DFT results

GGA-PBEsol gives the band of the Si-O stretch of OH bonded to Si (mixed with the motion of the slab's own bonds; 2 modes per cell) at the reacting site before the step O-H* + HfCl4 → O-HfCl3* + HCl on alpha-cristobalite SiO2(101) with mixed OSiMe3/OH termination (2.4 and 2.4 groups/nm², respectively) (1.6 nm² per periodic cell) (remark: not checked against measurements; one of several forms of this termination; rough, from few k-points) an infrared intensity per cell, sum of the two in-plane polarizations of 180 km/mol.

r²SCAN+rVV10 gives the band of the rock of GeH3 bonded to Si (2 modes per cell) at the reacting site after the step GeH4(g) → GeH3* + H* (at an adatom and the nearest rest atom (bare Si and bare Si)) on clean, adatom-reconstructed silicon(111)-2×2 surface (1.5 nm² per periodic cell) (remark: not checked against measurements; the product may have lower forms) an IR intensity per cell with the field normal to the surface of 0.1 km/mol.